DFT results

HSE06 on r2SCAN geometries run on a-InZnO (In:Zn = 1:3), Zn atom (bonded to 4 O; 3.40 Å from the defect) at interstitial H (charge -1; as a hydroxyl; nearest metals Zn at 2.4 Å, Zn at 2.4 Å, In at 2.5 Å, In at 2.6 Å and Zn at 3.4 Å) (remark: such values missed their lab check; a learned potential made the glass; it may ionize in a larger cell; metals trap two of the electrons, and in HSE06 such forms are almost never as stable as charge +1) finished: QCC C_Q for Zn-67 = -24.2 MHz
LAK on r2SCAN geometries run on amorphous oxide with a metal composition of In:Ga:Zn = 1:3:2, Zn atom (bonded to 4 O; 2.54 Å from the defect) at interstitial H (charge -1; as a hydroxyl; nearest metals Zn at 2.5 Å, In at 2.7 Å, Ga at 2.8 Å, In at 2.8 Å and In at 3.0 Å) (remark: such values missed their lab check; a learned potential made the glass; metals trap two of the electrons, and in HSE06 such forms are almost never as stable as charge +1; includes a lasting rearrangement of the glass) finished: QCC C_Q for Zn-67 = -20.5 MHz